Computed values

Task: estimate the rev-vdW-DF2 result for the band of the C-C stretch of CH bonded to two C and Pt (mixed with the bend of CH bonded to two C and Pt; the 2nd highest in wavenumber of 3 such; 2 modes per cell) at the reacting site after the step Pt(MeCp)Me3 → Pt(MeCp)Me2* + Me* on Ru(0001), with a quarter layer of O in hcp hollows (2×2) (1.0 nm² cell) (remark: not checked against measurements; the product may have lower forms).
Answer: infrared intensity I<sub>⊥</sub> (per cell, field perpendicular to the surface plane) 1.4 km/mol

Task: estimate the HSE06 on r²SCAN geometries result for an ordered alloy with Sc on 1 of 4 Ga sites in GaN (P6<sub>3</sub>mc, #186) (wurtzite-derived Ga<sub>3</sub>ScN<sub>4</sub> cell in P3m1, no net charge, (0001) planes fully occupied by scandium, shear loading along [-12-10] on (10-10), relaxed so that only the applied shear stress remains) (remark: a metastable form, as the cell has a lower one with no load; on a coarse k-mesh that may miss the band edges).
Answer: band gap at the r2SCAN peak stress (highest occupied to lowest unoccupied level, zero if the solute adds carriers) 2.57 eV

Task: estimate the r²SCAN+rVV10 result for a free-standing (211) film of 5 cation layers cut from antipolar orthorhombic (Pbca) ZrO2 (indexed on a 10.1 × 5.3 × 5.1 Å cell, with 4 × (O replaced by NH) on each face per 91 Å² cell) (remark: not checked against measurements).
Answer: interlayer spacing between cation layers 1 and 2 (numbered from the surface, averaged over both faces) 2.950 Å and interlayer spacing between cation layers 2 and 3 (numbered from the surface, averaged over both faces) 2.965 Å

Task: estimate the r²SCAN-D4/SMD//B3LYP-D4 with no outer waters result for the reaction [Pt(OH)<sub>4</sub>(H<sub>2</sub>O)<sub>2</sub>] + C<sub>2</sub>H<sub>5</sub>NO<sub>2</sub> ⇌ [Pt(C<sub>2</sub>H<sub>4</sub>NO<sub>2</sub>)(OH)<sub>3</sub>(H<sub>2</sub>O)] + 2 H<sub>2</sub>O in aqueous solution (ligand, in any protonation state: glycinate) (remark: not checked against measurements, and ωB97M-V/SMD's mean absolute error on binding constants is 9.3 log units).
Answer: log10(K<sub>eq</sub>) at T = 25 °C 16.2

Task: estimate the r2SCAN result for an O atom (bonded to 3 In and 1 Zn; 3.71 Å from the defect) at an O vacancy (charge +2; the missing O was bonded to 4 In; nearest metals In at 2.2 Å, In at 2.5 Å, In at 2.6 Å, In at 2.7 Å and In at 3.1 Å) in amorphous In-Ga-Zn-O (In:Ga:Zn = 3:1:1) (remark: not checked against measurements; a learned potential made the glass; without the cell's charged background, about 0.2 eV higher per unit of positive charge; with the core hole its sign may differ).
Answer: initial-state O 1s core-level binding energy shift relative to the O average in the defect-free film 0.72 eV and defect-induced initial-state shift in the O 1s binding energy of the same atom 0.15 eV

Task: estimate the DD-PBE0 on HSE06 geometries result for B on C's site next to Sc on Si's site in 4H-SiC (P63mc) (4H polytype, charge -1, spin 1/2, on the hexagonal site of C and the quasi-cubic site of Si, about Cs symmetry, nucleus: Sc with 3 C at 2.11 to 2.15 Å and 1 B at 2.15 Å, part of the defect, 2.15 Å from the atom with the most spin) (remark: not checked against measurements).
Answer: e²qQ/h of ⁴⁵Sc -16.1 MHz

Q: What does r²SCAN with semicore states give for an O atom (bonded to 4 Zn at 1.90 to 2.06 Å) in amorphous In-Zn oxide (In:Zn = 1:5) (defect-free, quenched sample 6) (remark: such values missed their lab check; a learned potential made the glass)?
A: The oxygen-17 quadrupolar coupling C_Q is -2.62 MHz.

Task: estimate the ωB97M-V//r²SCAN+rVV10 result for the reaction O-Ta(NMe2)4* + H2O → O-Ta(NMe2)3(OH)* + HNMe2 (co-reactant's ligand exchange; following O-H* + Ta(NMe2)5 → O-Ta(NMe2)4* + HNMe2; the grafted Ta is bonded to one O and one OH of the surface) on hydroxylated m-HfO<sub>2</sub>(-111) with 2.3 terminal and 2.3 bridging OH groups per nm² (in-plane supercell area 1.31 nm²) (remark: not checked against measurements).
Answer: precursor-state adsorption energy before reaction (negative = bound) -1.07 eV, reaction energy from separated reactants to separated products -1.12 eV, E(separated products, best site found) − E(separated reactants) -1.47 eV and energy of reaction from isolated reactants to adsorbed products, before any product desorbs -0.42 eV